DFT results

We ran r²SCAN on Re3Ti on amorphous Al2O3 (remark: a learned potential made the glass) and found that its work function Φ of the detached electrode is 3.74 eV and its unrelaxed work of separation is 2.87 J/m2.